Simulation summary

## homogeneous gas reaction in which In(CH<sub>3</sub>)<sub>3</sub> and Al(CH<sub>3</sub>)<sub>2</sub>Cl swap ligands to yield In(CH<sub>3</sub>)<sub>2</sub>Cl and Al(CH<sub>3</sub>)<sub>3</sub>
collision-limit rate theory on CCSD(T)//ωB97X-D3(BJ) results
remark: not checked against measurements; no saddle was found, and the real rate may be far lower
log10 of an upper bound on the high-pressure-limit rate coefficient in cm³ molecule⁻¹ s⁻¹ at 100 °C: -12.1
log10 of an upper bound on the high-pressure-limit rate coefficient in cm³ molecule⁻¹ s⁻¹ at 200 °C: -11.6
log10 of an upper bound on the high-pressure-limit rate coefficient in cm³ molecule⁻¹ s⁻¹ at 300 °C: -11.3
log10 of an upper bound on the high-pressure-limit rate coefficient in cm³ molecule⁻¹ s⁻¹ at 400 °C: -11.1